First-principles data

Calculations on an O atom (neighbours In at 2.08 Å (which has 5 O), In at 2.11 Å (6 O), In at 2.12 Å (6 O)) in In-Ga-O in the amorphous phase (In:Ga at. ratio 3:1) (sample 5, generated by quenching, no defect introduced, smeared by 1 eV, energy axis anchored to the peak position measured for ZnO) with r2SCAN with a full core hole (remark: such values missed their lab check; a learned potential made the glass) yield an oxygen K-edge photoabsorption onset (defined by σ reaching 0.25 Mb) of 531.51 eV, an E_centroid (O K-edge XAS, 528–548 eV) of 538.36 eV, a photon energy of the 1st of 3 absorption maxima at the oxygen K edge of 533.2 eV, an O K-edge XAS peak position (peak 2 of 3) of 535.7 eV and a photon energy at the 3rd of 3 O K-edge absorption maxima of 538.4 eV.
Calculations on Sn impurity in Ta2C (ditantalum carbide) in P-3m1 (Δμi ≤ 0 and vacancy E_f ≥ 0 as the only bounds on the rich limits, no limits from other compounds) with optB86b-vdW on r2SCAN geometries (remark: the same calculation in r2SCAN missed its lab check) yield an equilibrium activation energy for diffusion by the Ta vacancy mechanism, relative to its most stable site (Ta-rich limit) of 8.40 eV and a C-rich equilibrium activation enthalpy of diffusion via V_Ta, with its most stable site as the zero of energy of 7.41 eV.
With PBEsol on HSE06 geometries, we obtain for Ga on Hf's site next to a vacancy of O in HfZrO4 in Pc (polar orthorhombic phase, Hf and Zr in alternate (001) planes, charge -2, spin 1/2, on the O site with 2 Hf and 1 Zr at a mean 2.11 Å, about C1 symmetry, nucleus: O with 2 Zr at 2.10 to 2.15 Å and 1 Hf at 2.14 Å, 4.08 Å from the atom with the most spin) an a_iso(¹⁷O) of -12.2 MHz, a ¹⁷O anisotropic hfi parameter (A∥ − a)/2 of -1.91 MHz, a nuclear quadrupole coupling constant of ¹⁷O of -1.08 MHz and a ∫(ρ↑ − ρ↓) dV over the atom's Voronoi cell of 0.015 electrons.
Calculations on Si–Si bond rupture in aqueous medium with HF as the etching species (silicon represented by the cluster SiH(SiH3)2–SiH3) (1 M etchant, +2 explicit H2O, direct reaction, no adduct formed) with ωB97M-V/SMD//B3LYP-D4 (remark: this method missed its lab check) yield a ΔGRC relative to isolated reactants (T = 25 °C) of 31.9 kJ/mol, a Gibbs energy of activation Δ‡G at 25 °C referenced to the separated reactants (Si–F bond making, Si–Si bond breaking, 3 hydrogen transfers) of 134.6 kJ/mol and a product-complex free energy at 25 °C, referenced to the free reactants of -41.7 kJ/mol.
Calculations on the Si_Ru + H_i defect complex in Ru (elemental ruthenium) in P63/mmc (96-site cell, d_pair = 3.30 Å, 3 host neighbors in common, CN(H–Ru) = 6) with RPBE on rescaled r2SCAN geometries (remark: not checked against measurements) yield a binding energy Eb (positive values indicate an attractive interaction) of 0.037 eV.
With PBE0-D3(BJ) on r2SCAN+rVV10 geometries, we obtain for the reaction B-O + H2 → B-H + H-O of one molecule with one B-O bond in boron-doped amorphous silica (4 B per 15 Si, Si30B8O72 supercell) (single representative site, bond length 1.36 Å, bond angle 125° at the leaving O, nearest neighbors 3 O for the attacked B and 1 B and 1 Si for the leaving O) (remark: barely checked against measurements; the glass is a bond-switching model; probably about 0.2 eV too low, to judge by coupled cluster on molecules; the attacked bond doesn't fully break) a barrier height ΔE‡ relative to the infinitely separated molecule and glass of 1.98 eV and an activation energy relative to the molecule's lowest-energy state next to the bond of 2.12 eV.
With PBEsol on HSE06 geometries, we obtain for B on In's site next to interstitial H in zinc-blende InP in F-43m (charge 0, spin 1/2, about C3v symmetry, nucleus: P with 4 In at 2.55 to 2.56 Å, 4.02 Å from the atom with the most spin, mean of 3 alike) (remark: this charge is never the stable one; the isotropic part lacks core polarization; in a test radical the isotropic part was over 25% off the all-electron value) a ³¹P isotropic hyperfine interaction a_iso of 37.3 MHz and a ³¹P dipolar HFC A_dip (A∥ = A_iso + 2A_dip) of 8.21 MHz.
Calculations on an O atom (bonded to 1 In, 1 Ga and 1 Zn at 1.83 to 2.06 Å) in amorphous In-Ga-Zn oxide (In:Ga:Zn = 1:3:6) (defect-free, quenched sample 8) with HSE06 on r2SCAN geometries (remark: such values missed their lab check; a learned potential made the glass) yield a ¹⁷O QCC (C_Q) of 4.58 MHz.
With harmonic transition-state theory on RPBE//rev-vdW-DF2, we obtain for the reaction Hf(CH3O)(MeCp)2(CH3)* → Hf(CH3O)(MeCp)2(CH2)* + H* on Si-terminated HfSi(210) (axes b < c < a) a log10 of the reverse rate coefficient in s⁻¹ per surface site at 300 °C, for unit coverages of the reacting species of -1.0 and a log10 of the reaction probability per incident gas molecule at 300 °C of -23.9.
Calculations on Y on Al's site next to Zr on Al's site in α-Al2O3 in R-3c (charge 0, spin 1/2, about C3 symmetry, nucleus: O with 3 Al at 1.81 to 1.96 Å and 1 Y at 2.08 Å, 4.07 Å from the atom with the most spin, mean of 3 alike) with DD-PBE0 on HSE06 geometries yield an a_iso(¹⁷O) of -1.48 MHz, a ¹⁷O anisotropic hfi parameter (A∥ − a)/2 of -0.62 MHz, a nuclear quadrupole coupling constant of ¹⁷O of 3.32 MHz and a ∫(ρ↑ − ρ↓) dV over the atom's Voronoi cell of 0.004 electrons.
With DD-RSH-CAM, we obtain for the Ir(Hf) defect in HfO2 (hafnium(IV) oxide) in P42/nmc an E_ZPL (electron capture, initial charge 0) of 3.69 eV, a Franck-Condon shift dFC for capture of an electron by a center of charge 0 of 1.07 eV, a mean phonon energy of the q → q − 1 electron-capture transition with q = 0 of 78 meV, a classical nonradiative multiphonon (NMP) barrier for electron capture in charge state 0 of 1.60 eV, a PL band maximum ħω_max for radiative capture of a CBM electron in charge state 0 of 2.62 eV and an emission linewidth at 300 K for electron capture by the 0 charge state of 0.72 eV.
Calculations on a Ga atom (bonded to 4 O; 2.58 Å from the defect) at an O vacancy holding two H (charge 0; as two H on metals; the missing O was bonded to 2 Ga and 1 Zn; nearest metals Ga at 1.8 Å, Ga at 2.4 Å, Zn at 2.6 Å, Ga at 3.0 Å and Ga at 3.6 Å) in amorphous In-Ga-Zn oxide (In:Ga:Zn = 1:4:1) with LAK on r2SCAN geometries (remark: such values missed their lab check; a learned potential made the glass; includes a lasting rearrangement of the glass) yield a C_Q (e²qQ/h) of ⁷¹Ga of 18.1 MHz.